Computed values

monoclinic Hf2ZrTaB4 (Pm) by DFT (r2SCAN) → formation enthalpy -0.79 eV/atom
La2Cu2O5 (Pbam) by r2SCAN+U, with HSE06's ε∞ → highest phonon frequency at Γ with the non-analytical term correction 672 cm^-1, birefringence Δn at zero frequency 0.61
MgBe4Se5 (Cmc21), (110) surface by r2SCAN+rVV10 → E_surf 0.57 J m-2
rhombohedral Mg2Rh3Si (R-3m) by DFT (r2SCAN) → mean atomic volume 15.2 Å^3/atom
orthorhombic POBr (P2_12_12_1) by r2SCAN+rVV10 → shear modulus G 8 GPa, Young's modulus 19 GPa
CuAuGa2Te4 (Pc), temperature: 300 by DFT (r2SCAN) → κL,c(300 K) from DFT (r2SCAN) + phonon BTE 1.15 W/(m·K)
double perovskite Ba2ScNbO6 by DFT (r2SCAN) → bulk modulus B 160 GPa
tetragonal ZnAl2SnAs4 (I-42m), carriers: electrons by a thermal average over PBEsol's bands (fitted to HSE06's, with spin-orbit coupling) → n-type conductivity effective mass from HSE06 bands 0.187 m_0
PaCoSn (F-43m), temperature: 300 by DFT (r2SCAN) → maximum directional lattice thermal conductivity at 300 K from the Boltzmann transport equation with r2SCAN 14.11 W/(m·K), directionally averaged lattice thermal conductivity κl at 300 K for a monoisotopic composition (Peierls–Boltzmann equation, r2SCAN) 14.34 W/(m·K), 4ph scattering rate Γ_4ph normalised by the total rate for heat-carrying modes at 300 K (BTE with r2SCAN force constants) 7.0 %, phonon mean-free-path at a normalised accumulated thermal conductivity of 0.5 at 300 K (Peierls–Boltzmann equation, r²SCAN) 36.0 nm, κph,a (300 K, r2SCAN BTE) 14.11 W/(m·K), r2SCAN lattice thermal conductivity κL in the b direction at 300 K from the phonon Boltzmann equation 14.11 W/(m·K)
Sr2Tl (P-62m), (0001) surface by DFT (r2SCAN) → E_surf 0.44 J m-2
rhombohedral Ba6SrYb2Al6O18 (R-3m) by DFT (r2SCAN) → total magnetic moment per atom 0.00 Bohr magnetons per atom
Ba3Pb4Zr2O7S4 (I4/mmm) by DFT (r2SCAN) → theoretical density 6.78 g/cm^3, cohesive energy per atom 5.35 eV/atom
orthorhombic W2CuGaAl4 (P222_1) by DFT (r2SCAN) → mean atomic volume 14.4 Å^3/atom
tetragonal SrCaAuBi (P4/nmm), (100) facet by DFT (r2SCAN) → E_surf 0.55 J m-2
monoclinic Zr2TiO6 (P2_1/c) by DFT (r2SCAN) → theoretical electronic band gap 3.16 eV
SnWO4 (P-1) by the Bethe-Salpeter equation (on r2SCAN's bands) → BSE binding energy of the lowest singlet exciton 0.450 eV, energy of the first bright exciton relative to the lowest singlet exciton 0.000 meV, E(first non-dark singlet) − E(S1) 0.000 meV, total oscillator strength density of the lowest-lying bright exciton 1.65 per nm³, lowest bright exciton oscillator strength for optimally polarised light 5.0 per nm³, ΔEST 105.1 meV